We ran hybrid DFT (HSE06) on Ca on Al's site next to Mg on Al's site in wurtzite AlN (space group P63mc) (charge -1, spin 1/2, about Cs symmetry, nucleus: Mg with 4 N at 2.00 to 2.08 Å, part of the defect, 2.08 Å from the atom with the most spin) (remark: the isotropic part lacks core polarization) and found that its ²⁵Mg principal hyperfine coupling constant of smallest magnitude is 2.45 MHz, its intermediate-magnitude principal value of the ²⁵Mg hyperfine tensor is 3.52 MHz and its principal value of A(²⁵Mg) with the greatest magnitude is 3.61 MHz.

We ran hybrid DFT (HSE06) on Hg on Mg's site in MgO (space group Fm-3m) (charge +1, spin 1/2, about D4h symmetry, nucleus: Hg with 6 O at 2.17 to 2.29 Å, part of the defect and with the most spin) (remark: the isotropic part lacks core polarization) and found that its isotropic ¹⁹⁹Hg hyperfine coupling a is -1880 MHz and its anisotropic ¹⁹⁹Hg hyperfine constant b (A∥ = a + 2b) is -138 MHz.